Simulation summary

wurtzite gallium(III) nitride, fluorine at an interstitial site neighboring an iron dopant on a gallium site, charge -1, spin 5/2, about Cs symmetry, nucleus: Ga with 4 N at 1.91 to 1.95 Å, 3.2 Å from the atom with the most spin, mean of 2 alike
functional: DD-PBE0 on HSE06 geometries
remark: the isotropic part lacks core polarization
A$_{iso}$(⁶⁹Ga): 4.36 MHz
⁶⁹Ga anisotropic hyperfine parameter b (A∥ = a + 2b): 0.81 MHz